Computed values

## LiRbClBr (R3m)
RPBE results
mh* (harmonic average over directions): 1.891 m0

## TaTi (P-3m1)
PET-OMAD-S (machine-learned potential) results
formation energy: 0.1 eV atom⁻¹

## SnMgSb2 (Ima2)
MACE-MPA-0 (machine-learned potential) results
formation energy: 0.0 eV atom⁻¹

## In3AsSb2 (Imm2), under 2 GPa
PBEsol results
distance from As to its farthest first-shell neighbor: 2.644 Å
relative volume change: -3.846 %

## Ni2CoFe (R-3m), ε_biax = -0.5% in the (0001) plane
EAM (force field) results
atomic volume: 11 Å³/atom

## B2 YAu (Pm-3m)
SCAN results
density of states within about 0.2 eV of the Fermi energy: 0.498 states/eV per atom
mean Fermi velocity ⟨vF⟩: 7.347 10⁵ m/s

## CaCu5-type Co5Y
MACE-MPA-0 (machine-learned potential) results
formation energy: -0.1 eV atom⁻¹

## RuNiCuAl3 (Amm2)
SCAN results
density of states within about 0.2 eV of the Fermi energy: 0.390 states/eV per atom